Within r2SCAN, AuLaN2 [C2/m] (without spin polarization) is found to have a computed energy gap of 0.0 eV.